When W-doped 2H-MoTe<sub>2</sub> (P63/mmc) with 4.17% of Mo sites substituted (5.4×10²⁰ cm⁻³) (layered bulk, periodic dopants (q = 0), undoped r2SCAN+rVV10 cell, w/o SOC) is calculated with TASK on r²SCAN+rVV10 geometries (remark: not checked against measurements), the E<sub>c</sub>(K) − E<sub>CBM</sub> in the undoped host is 0.027 eV, the change upon doping in the energy offset of the K conduction valley from the CBM is 0.002 eV, the depth of the valence valley at K below the valence band edge in the undoped host is 0.038 eV and the doping-induced change in the energy separation between the valence band maximum and the valence valley at K is -0.006 eV.